| compound | symmetry | case | theory | remark | result |
|---|---|---|---|---|---|
| aluminum bismuth antimonide (Al2BiSb) | P-4m2 | temperature: 300, mass of: Al, mass: 45.4 | Boltzmann equation in r²SCAN+rVV10, with Al's mass set to 45.4 | - | mean lattice thermal conductivity at 300 K by the Boltzmann equation in r2SCAN, with one element's mass changed 24.16 W/(m K); lattice thermal conductivity in its best direction at 300 K by the Boltzmann equation in r2SCAN, with one element's mass changed 26.01 W/(m K); lattice thermal conductivity in its worst direction at 300 K by the Boltzmann equation in r2SCAN, with one element's mass changed 20.46 W/(m K); ratio of the best direction's lattice thermal conductivity to the worst's at 300 K by the Boltzmann equation in r2SCAN, with one element's mass changed 1.27; mean lattice thermal conductivity with one isotope of each element at 300 K by the Boltzmann equation in r2SCAN, with one element's mass changed 24.26 W/(m K); mean width of the phonons, as a share of their frequency, at 300 K by the Boltzmann equation in r2SCAN, with one element's mass changed 0.30 % |
| magnesium zirconium trioxide | R-3 | temperature: 300, mass of: Mg, mass: 91.2 | Boltzmann equation in r²SCAN, with Mg's mass set to 91.2 | - | mean lattice thermal conductivity at 300 K by the Boltzmann equation in r2SCAN, with one element's mass changed 8.22 W/(m K); lattice thermal conductivity in its best direction at 300 K by the Boltzmann equation in r2SCAN, with one element's mass changed 8.26 W/(m K); lattice thermal conductivity in its worst direction at 300 K by the Boltzmann equation in r2SCAN, with one element's mass changed 8.20 W/(m K); ratio of the best direction's lattice thermal conductivity to the worst's at 300 K by the Boltzmann equation in r2SCAN, with one element's mass changed 1.01; mean lattice thermal conductivity with one isotope of each element at 300 K by the Boltzmann equation in r2SCAN, with one element's mass changed 8.36 W/(m K); mean width of the phonons, as a share of their frequency, at 300 K by the Boltzmann equation in r2SCAN, with one element's mass changed 2.40 % |
| andalusite (Al2SiO5) | - | temperature: 300, mass of: Al, mass: 69.7 | Boltzmann equation in r²SCAN, with Al's mass set to 69.7 | - | mean lattice thermal conductivity at 300 K by the Boltzmann equation in r2SCAN, with one element's mass changed 10.47 W/(m K); lattice thermal conductivity in its best direction at 300 K by the Boltzmann equation in r2SCAN, with one element's mass changed 12.53 W/(m K); lattice thermal conductivity in its worst direction at 300 K by the Boltzmann equation in r2SCAN, with one element's mass changed 7.51 W/(m K); ratio of the best direction's lattice thermal conductivity to the worst's at 300 K by the Boltzmann equation in r2SCAN, with one element's mass changed 1.67; mean lattice thermal conductivity with one isotope of each element at 300 K by the Boltzmann equation in r2SCAN, with one element's mass changed 10.50 W/(m K); mean width of the phonons, as a share of their frequency, at 300 K by the Boltzmann equation in r2SCAN, with one element's mass changed 1.93 % |
| Y2HgO4 | P-3m1 | temperature: 300, mass of: Hg, mass: 50.0 | Boltzmann equation in r²SCAN, with Hg's mass set to 50 | - | mean lattice thermal conductivity at 300 K by the Boltzmann equation in r2SCAN, with one element's mass changed 7.55 W/(m K); lattice thermal conductivity in its best direction at 300 K by the Boltzmann equation in r2SCAN, with one element's mass changed 8.03 W/(m K); lattice thermal conductivity in its worst direction at 300 K by the Boltzmann equation in r2SCAN, with one element's mass changed 6.58 W/(m K); ratio of the best direction's lattice thermal conductivity to the worst's at 300 K by the Boltzmann equation in r2SCAN, with one element's mass changed 1.22; mean lattice thermal conductivity with one isotope of each element at 300 K by the Boltzmann equation in r2SCAN, with one element's mass changed 7.56 W/(m K); mean width of the phonons, as a share of their frequency, at 300 K by the Boltzmann equation in r2SCAN, with one element's mass changed 1.89 % |
| NaCa3RuO6 | R-3c | temperature: 300, mass of: Na, mass: 200.0 | Boltzmann equation in r²SCAN, with Na's mass set to 200 | without scattering by spins | mean lattice thermal conductivity at 300 K by the Boltzmann equation in r2SCAN, with one element's mass changed 3.38 W/(m K); lattice thermal conductivity in its best direction at 300 K by the Boltzmann equation in r2SCAN, with one element's mass changed 4.49 W/(m K); lattice thermal conductivity in its worst direction at 300 K by the Boltzmann equation in r2SCAN, with one element's mass changed 2.82 W/(m K); ratio of the best direction's lattice thermal conductivity to the worst's at 300 K by the Boltzmann equation in r2SCAN, with one element's mass changed 1.59; mean lattice thermal conductivity with one isotope of each element at 300 K by the Boltzmann equation in r2SCAN, with one element's mass changed 3.39 W/(m K); lattice thermal conductivity along a at 300 K by the Boltzmann equation in r2SCAN, with one element's mass changed 2.82 W/(m K) |
| Ba5Ta4O15 | P-3m1 | temperature: 300, mass of: Ta, mass: 92.9 | Boltzmann equation in r²SCAN, with Ta's mass set to 92.9 | - | mean lattice thermal conductivity at 300 K by the Boltzmann equation in r2SCAN, with one element's mass changed 3.05 W/(m K); lattice thermal conductivity in its best direction at 300 K by the Boltzmann equation in r2SCAN, with one element's mass changed 3.41 W/(m K); lattice thermal conductivity in its worst direction at 300 K by the Boltzmann equation in r2SCAN, with one element's mass changed 2.32 W/(m K); ratio of the best direction's lattice thermal conductivity to the worst's at 300 K by the Boltzmann equation in r2SCAN, with one element's mass changed 1.47; mean lattice thermal conductivity with one isotope of each element at 300 K by the Boltzmann equation in r2SCAN, with one element's mass changed 3.05 W/(m K); mean width of the phonons, as a share of their frequency, at 300 K by the Boltzmann equation in r2SCAN, with one element's mass changed 2.11 % |
| Mg2Si2Sb3P | C2 | temperature: 300, mass of: Si, mass: 72.6 | Boltzmann equation in r²SCAN, with Si's mass set to 72.6 | - | mean lattice thermal conductivity at 300 K by the Boltzmann equation in r2SCAN, with one element's mass changed 10.12 W/(m K); lattice thermal conductivity in its best direction at 300 K by the Boltzmann equation in r2SCAN, with one element's mass changed 10.76 W/(m K); lattice thermal conductivity in its worst direction at 300 K by the Boltzmann equation in r2SCAN, with one element's mass changed 9.47 W/(m K); ratio of the best direction's lattice thermal conductivity to the worst's at 300 K by the Boltzmann equation in r2SCAN, with one element's mass changed 1.14; mean lattice thermal conductivity with one isotope of each element at 300 K by the Boltzmann equation in r2SCAN, with one element's mass changed 10.23 W/(m K); mean width of the phonons, as a share of their frequency, at 300 K by the Boltzmann equation in r2SCAN, with one element's mass changed 0.93 % |
| barium orthovanadate | R-3m | temperature: 300, mass of: V, mass: 74.9 | Boltzmann equation in r²SCAN, with V's mass set to 74.9 | - | mean lattice thermal conductivity at 300 K by the Boltzmann equation in r2SCAN, with one element's mass changed 1.01 W/(m K); lattice thermal conductivity in its best direction at 300 K by the Boltzmann equation in r2SCAN, with one element's mass changed 1.07 W/(m K); lattice thermal conductivity in its worst direction at 300 K by the Boltzmann equation in r2SCAN, with one element's mass changed 0.98 W/(m K); ratio of the best direction's lattice thermal conductivity to the worst's at 300 K by the Boltzmann equation in r2SCAN, with one element's mass changed 1.10; mean lattice thermal conductivity with one isotope of each element at 300 K by the Boltzmann equation in r2SCAN, with one element's mass changed 1.01 W/(m K); mean width of the phonons, as a share of their frequency, at 300 K by the Boltzmann equation in r2SCAN, with one element's mass changed 7.80 % |
| LuTiTaO6 | P21/c | temperature: 300, mass of: Ti, mass: 181.0 | Boltzmann equation in r²SCAN, with Ti's mass set to 181 | - | mean lattice thermal conductivity at 300 K by the Boltzmann equation in r2SCAN, with one element's mass changed 3.73 W/(m K); lattice thermal conductivity in its best direction at 300 K by the Boltzmann equation in r2SCAN, with one element's mass changed 4.92 W/(m K); lattice thermal conductivity in its worst direction at 300 K by the Boltzmann equation in r2SCAN, with one element's mass changed 2.61 W/(m K); ratio of the best direction's lattice thermal conductivity to the worst's at 300 K by the Boltzmann equation in r2SCAN, with one element's mass changed 1.88; mean lattice thermal conductivity with one isotope of each element at 300 K by the Boltzmann equation in r2SCAN, with one element's mass changed 3.74 W/(m K); mean width of the phonons, as a share of their frequency, at 300 K by the Boltzmann equation in r2SCAN, with one element's mass changed 2.06 % |
| Cu2CdSiS4 | Pmn21 | temperature: 300, mass of: Cd, mass: 200.6 | Boltzmann equation in r²SCAN, with Cd's mass set to 200.6 | - | mean lattice thermal conductivity at 300 K by the Boltzmann equation in r2SCAN, with one element's mass changed 3.21 W/(m K); lattice thermal conductivity in its best direction at 300 K by the Boltzmann equation in r2SCAN, with one element's mass changed 3.65 W/(m K); lattice thermal conductivity in its worst direction at 300 K by the Boltzmann equation in r2SCAN, with one element's mass changed 2.62 W/(m K); ratio of the best direction's lattice thermal conductivity to the worst's at 300 K by the Boltzmann equation in r2SCAN, with one element's mass changed 1.39; mean lattice thermal conductivity with one isotope of each element at 300 K by the Boltzmann equation in r2SCAN, with one element's mass changed 3.26 W/(m K); mean width of the phonons, as a share of their frequency, at 300 K by the Boltzmann equation in r2SCAN, with one element's mass changed 3.26 % |
| magnesium beryllium telluride (MgBe2Te3) | Cc | temperature: 300, mass of: Te, mass: 27.5 | Boltzmann equation in r²SCAN, with Te's mass set to 27.5 | - | mean lattice thermal conductivity at 300 K by the Boltzmann equation in r2SCAN, with one element's mass changed 17.36 W/(m K); lattice thermal conductivity in its best direction at 300 K by the Boltzmann equation in r2SCAN, with one element's mass changed 17.95 W/(m K); lattice thermal conductivity in its worst direction at 300 K by the Boltzmann equation in r2SCAN, with one element's mass changed 16.74 W/(m K); ratio of the best direction's lattice thermal conductivity to the worst's at 300 K by the Boltzmann equation in r2SCAN, with one element's mass changed 1.07; mean lattice thermal conductivity with one isotope of each element at 300 K by the Boltzmann equation in r2SCAN, with one element's mass changed 18.08 W/(m K); mean width of the phonons, as a share of their frequency, at 300 K by the Boltzmann equation in r2SCAN, with one element's mass changed 0.64 % |
| strontium silver oxide (Sr5Ag2O8) | I4/mmm | temperature: 300, mass of: Ag, mass: 300.0 | Boltzmann equation in r²SCAN, with Ag's mass set to 300 | - | mean lattice thermal conductivity at 300 K by the Boltzmann equation in r2SCAN, with one element's mass changed 4.92 W/(m K); lattice thermal conductivity in its best direction at 300 K by the Boltzmann equation in r2SCAN, with one element's mass changed 5.13 W/(m K); lattice thermal conductivity in its worst direction at 300 K by the Boltzmann equation in r2SCAN, with one element's mass changed 4.82 W/(m K); ratio of the best direction's lattice thermal conductivity to the worst's at 300 K by the Boltzmann equation in r2SCAN, with one element's mass changed 1.07; mean lattice thermal conductivity with one isotope of each element at 300 K by the Boltzmann equation in r2SCAN, with one element's mass changed 4.94 W/(m K); mean width of the phonons, as a share of their frequency, at 300 K by the Boltzmann equation in r2SCAN, with one element's mass changed 2.66 % |
| chalcopyrite cadmium silicon diarsenide | - | temperature: 300, mass of: Si, mass: 56.0 | Boltzmann equation in r²SCAN+rVV10, with Si's mass set to 56 | - | mean lattice thermal conductivity at 300 K by the Boltzmann equation in r2SCAN, with one element's mass changed 7.56 W/(m K); lattice thermal conductivity in its best direction at 300 K by the Boltzmann equation in r2SCAN, with one element's mass changed 7.73 W/(m K); lattice thermal conductivity in its worst direction at 300 K by the Boltzmann equation in r2SCAN, with one element's mass changed 7.23 W/(m K); ratio of the best direction's lattice thermal conductivity to the worst's at 300 K by the Boltzmann equation in r2SCAN, with one element's mass changed 1.07; mean lattice thermal conductivity with one isotope of each element at 300 K by the Boltzmann equation in r2SCAN, with one element's mass changed 7.66 W/(m K); mean width of the phonons, as a share of their frequency, at 300 K by the Boltzmann equation in r2SCAN, with one element's mass changed 1.02 % |
| calcite-type ScBO3 | R-3c | temperature: 300, grain: 20, mass of: Sc, mass: 118.7 | Boltzmann equation in r²SCAN, with Sc's mass set to 118.7 | - | mean lattice thermal conductivity at 300 K by the Boltzmann equation in r2SCAN, with one element's mass changed 12.41 W/(m K); lattice thermal conductivity in its best direction at 300 K by the Boltzmann equation in r2SCAN, with one element's mass changed 13.03 W/(m K); lattice thermal conductivity in its worst direction at 300 K by the Boltzmann equation in r2SCAN, with one element's mass changed 12.10 W/(m K); ratio of the best direction's lattice thermal conductivity to the worst's at 300 K by the Boltzmann equation in r2SCAN, with one element's mass changed 1.08; mean lattice thermal conductivity with one isotope of each element at 300 K by the Boltzmann equation in r2SCAN, with one element's mass changed 12.67 W/(m K); mean width of the phonons, as a share of their frequency, at 300 K by the Boltzmann equation in r2SCAN, with one element's mass changed 1.40 % |
| Sc6IrO12 | R-3 | temperature: 300, mass of: Ir, mass: 45.0 | Boltzmann equation in r²SCAN, with Ir's mass set to 45 | without scattering by spins | mean lattice thermal conductivity at 300 K by the Boltzmann equation in r2SCAN, with one element's mass changed 6.70 W/(m K); lattice thermal conductivity in its best direction at 300 K by the Boltzmann equation in r2SCAN, with one element's mass changed 8.20 W/(m K); lattice thermal conductivity in its worst direction at 300 K by the Boltzmann equation in r2SCAN, with one element's mass changed 5.95 W/(m K); ratio of the best direction's lattice thermal conductivity to the worst's at 300 K by the Boltzmann equation in r2SCAN, with one element's mass changed 1.38; mean lattice thermal conductivity with one isotope of each element at 300 K by the Boltzmann equation in r2SCAN, with one element's mass changed 6.71 W/(m K); lattice thermal conductivity along a at 300 K by the Boltzmann equation in r2SCAN, with one element's mass changed 5.95 W/(m K) |
| Cu2CdSiSeS3 | Cm | temperature: 300, mass of: Cd, mass: 65.4 | Boltzmann equation in r²SCAN, with Cd's mass set to 65.4 | - | mean lattice thermal conductivity at 300 K by the Boltzmann equation in r2SCAN, with one element's mass changed 3.98 W/(m K); lattice thermal conductivity in its best direction at 300 K by the Boltzmann equation in r2SCAN, with one element's mass changed 4.54 W/(m K); lattice thermal conductivity in its worst direction at 300 K by the Boltzmann equation in r2SCAN, with one element's mass changed 3.27 W/(m K); ratio of the best direction's lattice thermal conductivity to the worst's at 300 K by the Boltzmann equation in r2SCAN, with one element's mass changed 1.39; mean lattice thermal conductivity with one isotope of each element at 300 K by the Boltzmann equation in r2SCAN, with one element's mass changed 4.01 W/(m K); mean width of the phonons, as a share of their frequency, at 300 K by the Boltzmann equation in r2SCAN, with one element's mass changed 3.25 % |
| CdAlBiTe | R3m | temperature: 300, mass of: Bi, mass: 75.0 | Boltzmann equation in r²SCAN+rVV10, with Bi's mass set to 75 | - | mean lattice thermal conductivity at 300 K by the Boltzmann equation in r2SCAN, with one element's mass changed 6.21 W/(m K); lattice thermal conductivity in its best direction at 300 K by the Boltzmann equation in r2SCAN, with one element's mass changed 6.60 W/(m K); lattice thermal conductivity in its worst direction at 300 K by the Boltzmann equation in r2SCAN, with one element's mass changed 5.42 W/(m K); ratio of the best direction's lattice thermal conductivity to the worst's at 300 K by the Boltzmann equation in r2SCAN, with one element's mass changed 1.22; mean lattice thermal conductivity with one isotope of each element at 300 K by the Boltzmann equation in r2SCAN, with one element's mass changed 6.29 W/(m K); mean width of the phonons, as a share of their frequency, at 300 K by the Boltzmann equation in r2SCAN, with one element's mass changed 1.30 % |
| CaAs2O6 | P-31m | temperature: 300, mass of: Ca, mass: 87.6 | Boltzmann equation in r²SCAN, with Ca's mass set to 87.6 | - | mean lattice thermal conductivity at 300 K by the Boltzmann equation in r2SCAN, with one element's mass changed 14.83 W/(m K); lattice thermal conductivity in its best direction at 300 K by the Boltzmann equation in r2SCAN, with one element's mass changed 18.22 W/(m K); lattice thermal conductivity in its worst direction at 300 K by the Boltzmann equation in r2SCAN, with one element's mass changed 8.03 W/(m K); ratio of the best direction's lattice thermal conductivity to the worst's at 300 K by the Boltzmann equation in r2SCAN, with one element's mass changed 2.27; mean lattice thermal conductivity with one isotope of each element at 300 K by the Boltzmann equation in r2SCAN, with one element's mass changed 15.08 W/(m K); mean width of the phonons, as a share of their frequency, at 300 K by the Boltzmann equation in r2SCAN, with one element's mass changed 0.84 % |
| cesium palladium oxide (CsPd2O3) | R-3m | temperature: 300, grain: 20, mass of: O, mass: 64.0 | Boltzmann equation in r²SCAN, with O's mass set to 64 | - | mean lattice thermal conductivity at 300 K by the Boltzmann equation in r2SCAN, with one element's mass changed 4.52 W/(m K); lattice thermal conductivity in its best direction at 300 K by the Boltzmann equation in r2SCAN, with one element's mass changed 5.88 W/(m K); lattice thermal conductivity in its worst direction at 300 K by the Boltzmann equation in r2SCAN, with one element's mass changed 1.79 W/(m K); ratio of the best direction's lattice thermal conductivity to the worst's at 300 K by the Boltzmann equation in r2SCAN, with one element's mass changed 3.28; mean lattice thermal conductivity with one isotope of each element at 300 K by the Boltzmann equation in r2SCAN, with one element's mass changed 4.66 W/(m K); mean width of the phonons, as a share of their frequency, at 300 K by the Boltzmann equation in r2SCAN, with one element's mass changed 1.09 % |
| cristobalite-type boron arsenate | - | temperature: 300, mass of: As, mass: 11.0 | Boltzmann equation in r²SCAN, with As's mass set to 11 | - | mean lattice thermal conductivity at 300 K by the Boltzmann equation in r2SCAN, with one element's mass changed 39.88 W/(m K); lattice thermal conductivity in its best direction at 300 K by the Boltzmann equation in r2SCAN, with one element's mass changed 41.30 W/(m K); lattice thermal conductivity in its worst direction at 300 K by the Boltzmann equation in r2SCAN, with one element's mass changed 37.04 W/(m K); ratio of the best direction's lattice thermal conductivity to the worst's at 300 K by the Boltzmann equation in r2SCAN, with one element's mass changed 1.11; mean lattice thermal conductivity with one isotope of each element at 300 K by the Boltzmann equation in r2SCAN, with one element's mass changed 40.11 W/(m K); mean width of the phonons, as a share of their frequency, at 300 K by the Boltzmann equation in r2SCAN, with one element's mass changed 0.68 % |
| mercury cadmium telluride (HgCd3Te4) | I-42m | temperature: 300, mass of: Hg, mass: 65.4 | Boltzmann equation in r²SCAN+rVV10, with Hg's mass set to 65.4 | - | mean lattice thermal conductivity at 300 K by the Boltzmann equation in r2SCAN, with one element's mass changed 2.23 W/(m K); lattice thermal conductivity in its best direction at 300 K by the Boltzmann equation in r2SCAN, with one element's mass changed 2.30 W/(m K); lattice thermal conductivity in its worst direction at 300 K by the Boltzmann equation in r2SCAN, with one element's mass changed 2.20 W/(m K); ratio of the best direction's lattice thermal conductivity to the worst's at 300 K by the Boltzmann equation in r2SCAN, with one element's mass changed 1.04; mean lattice thermal conductivity with one isotope of each element at 300 K by the Boltzmann equation in r2SCAN, with one element's mass changed 2.24 W/(m K); mean width of the phonons, as a share of their frequency, at 300 K by the Boltzmann equation in r2SCAN, with one element's mass changed 3.60 % |
| Ga2GeS | I-42d | temperature: 300, mass of: S, mass: 79.0 | Boltzmann equation in r²SCAN+rVV10, with S's mass set to 79 | - | mean lattice thermal conductivity at 300 K by the Boltzmann equation in r2SCAN, with one element's mass changed 10.42 W/(m K); lattice thermal conductivity in its best direction at 300 K by the Boltzmann equation in r2SCAN, with one element's mass changed 10.60 W/(m K); lattice thermal conductivity in its worst direction at 300 K by the Boltzmann equation in r2SCAN, with one element's mass changed 10.07 W/(m K); ratio of the best direction's lattice thermal conductivity to the worst's at 300 K by the Boltzmann equation in r2SCAN, with one element's mass changed 1.05; mean lattice thermal conductivity with one isotope of each element at 300 K by the Boltzmann equation in r2SCAN, with one element's mass changed 10.61 W/(m K); mean width of the phonons, as a share of their frequency, at 300 K by the Boltzmann equation in r2SCAN, with one element's mass changed 1.30 % |
| Zn4TeS3 | R3m | temperature: 300, grain: 20, mass of: Zn, mass: 32.1 | Boltzmann equation in r²SCAN+rVV10, with Zn's mass set to 32.1 | - | mean lattice thermal conductivity at 300 K by the Boltzmann equation in r2SCAN, with one element's mass changed 12.67 W/(m K); lattice thermal conductivity in its best direction at 300 K by the Boltzmann equation in r2SCAN, with one element's mass changed 15.08 W/(m K); lattice thermal conductivity in its worst direction at 300 K by the Boltzmann equation in r2SCAN, with one element's mass changed 7.85 W/(m K); ratio of the best direction's lattice thermal conductivity to the worst's at 300 K by the Boltzmann equation in r2SCAN, with one element's mass changed 1.92; mean lattice thermal conductivity with one isotope of each element at 300 K by the Boltzmann equation in r2SCAN, with one element's mass changed 13.30 W/(m K); mean width of the phonons, as a share of their frequency, at 300 K by the Boltzmann equation in r2SCAN, with one element's mass changed 1.00 % |
| Mg3Te2S | Cc | temperature: 300, grain: 20, mass of: Te, mass: 79.0 | Boltzmann equation in r²SCAN+rVV10, with Te's mass set to 79 | - | mean lattice thermal conductivity at 300 K by the Boltzmann equation in r2SCAN, with one element's mass changed 8.49 W/(m K); lattice thermal conductivity in its best direction at 300 K by the Boltzmann equation in r2SCAN, with one element's mass changed 9.14 W/(m K); lattice thermal conductivity in its worst direction at 300 K by the Boltzmann equation in r2SCAN, with one element's mass changed 7.70 W/(m K); ratio of the best direction's lattice thermal conductivity to the worst's at 300 K by the Boltzmann equation in r2SCAN, with one element's mass changed 1.19; mean lattice thermal conductivity with one isotope of each element at 300 K by the Boltzmann equation in r2SCAN, with one element's mass changed 8.70 W/(m K); mean width of the phonons, as a share of their frequency, at 300 K by the Boltzmann equation in r2SCAN, with one element's mass changed 0.96 % |